First-principles data

DFT-r2SCAN run on tetragonal Ba2IrAu3Sn4 in P-4m2, no. 115 finished: imaginary part of the dielectric constant due to interband transitions at 0.5 eV = 41, imaginary part of the dielectric constant due to interband transitions at 0.75 eV = 31, imaginary part of the dielectric constant due to interband transitions at 1 eV = 33, imaginary part of the dielectric constant due to interband transitions at 1.25 eV = 31, imaginary part of the dielectric constant due to interband transitions at 1.5 eV = 21, imaginary part of the dielectric constant due to interband transitions at 2 eV = 11
DFT-r2SCAN run on RhSn in P6/mmm finished: plasma frequency ωp = 5.44 eV, root-mean-square Fermi velocity = 8.96 ×10⁵ m/s, resistivity–mean free path product (ρλ) = 15.4 ×10⁻¹⁶ Ω m², minimum plasma frequency = 2.62 eV, max. plasma freq. = 8.67 eV, resistivity scaling figure of merit ρλ for the best axis = 6.27 ×10⁻¹⁶ Ω m²